First-principles data

AlMg<sub>2</sub>Pd (0001) surface (#194), 8.6 Å film by r2SCAN+D3(BJ)-ATM => near-Fermi-level density of states (DOS, window half-width ≈ 0.2 eV) 0.280 states/eV per atom
AlVW (11-20) surface (#156), 8.7 Å film by vdW-DF-C09 => near-Fermi-level density of states (DOS, window half-width ≈ 0.2 eV) 0.946 states/eV per atom
AlCoFe<sub>2</sub> (#216) by r²SCAN => near-Fermi-level density of states (DOS, window half-width ≈ 0.2 eV) 0.787 states/eV per atom, Fermi velocity averaged over the Fermi surface 3.527 10⁵ m/s, degree of spin polarisation around E<sub>F</sub> -55.25 %, largest local spin magnetic moment μ<sub>spin</sub> 2.768 μ_B
PtSrZn (010) surface (#62), 4.4 Å film by PBEsol => near-Fermi-level density of states (DOS, window half-width ≈ 0.2 eV) 0.267 states/eV per atom
RhPt2Bi4 (C2/m), (001) surface, 6.1 Å film by r2SCAN+D3(BJ)-ATM (remark: doubtful) => near-Fermi-level density of states (DOS, window half-width ≈ 0.2 eV) 0.646 states/eV per atom
AgCuScY (#99) by r²SCAN => near-Fermi-level density of states (DOS, window half-width ≈ 0.2 eV) 0.638 states/eV per atom, Fermi velocity averaged over the Fermi surface 4.239 10⁵ m/s
CuIrTi<sub>4</sub>, film, in (110) orientation,, about 8 Å thick by HISS => near-Fermi-level density of states (DOS, window half-width ≈ 0.2 eV) 0.503 states/eV per atom
μ-Fe<sub>6</sub>Ta<sub>7</sub> (10-11) surface, 4.2 Å film by PBEsol => near-Fermi-level density of states (DOS, window half-width ≈ 0.2 eV) 1.323 states/eV per atom, degree of spin polarisation around E<sub>F</sub> -11.23 %, largest local spin magnetic moment μ<sub>spin</sub> 2.310 μ_B
Al<sub>3</sub>PtRu<sub>4</sub>Ti<sub>2</sub> (11-20) surface (#160), 4.3 Å film by HSE06 => near-Fermi-level density of states (DOS, window half-width ≈ 0.2 eV) 0.441 states/eV per atom
ScTi<sub>3</sub> (001) surface (#63), 7.0 Å film by r²SCAN => near-Fermi-level density of states (DOS, window half-width ≈ 0.2 eV) 1.729 states/eV per atom
HfNbPdTi (110) surface (#99), 11.5 Å film by r2SCAN+D3(BJ)-ATM => near-Fermi-level density of states (DOS, window half-width ≈ 0.2 eV) 1.108 states/eV per atom
SrNi2Ga2 (Fddd), (001) surface, 9.4 Å film by HSE06 => near-Fermi-level density of states (DOS, window half-width ≈ 0.2 eV) 0.416 states/eV per atom